Computed values

Q: What does hybrid DFT (HSE06) give for Cs₄Ac₃YTe₈ [C2/m] (remark: doubtful: it includes the strain energy of another functional's geometry)?
A: The energy of mixing from CsAcTe2 and CsYTe2 in the P63/mmc structure is 11.40 meV/atom.

Task: estimate the hybrid DFT (HSE06) result for Cs4AcY3Te8 [C2/m] (remark: doubtful: it includes the strain energy of another functional's geometry).
Answer: energy of mixing from CsAcTe2 and CsYTe2 in the P63/mmc structure 12.16 meV/atom